DFT results

Within HSE06 hybrid DFT, FeInCrF6 (space group C2) is found to have a high-frequency relative permittivity of 2.57, a n of 1.60, an optical anisotropy Δn of 0.012, a reflectance in the transparent region below the gap of 0.054 and an electronic polarisability of 12.1 Å³ per formula unit.
Within HSE06+SOC, AgSbS (space group Pnma) is found to have an intrinsic carrier concentration at 600 K of 6.4e+16 per cm³ and an intrinsic carrier concentration at 900 K of 1.3e+18 per cm³.
CaCuSb (space group P63/mmc) was studied in r2SCAN meta-GGA, where its relative change in cell parameter a (%) for a relative volume change of 1% equals 0.19 and its percentage lattice strain Δc/c at 1% volume dilatation equals 0.62.
Bi2AgO3F (space group P21/m) was studied in r2SCAN+rVV10, where its average second-order on-site IFC of Ag atoms equals 102 N/m, its average second-order on-site IFC of Bi atoms equals 204 N/m, its average second-order on-site IFC of O atoms equals 137 N/m and its average second-order on-site IFC of F atoms equals 51 N/m.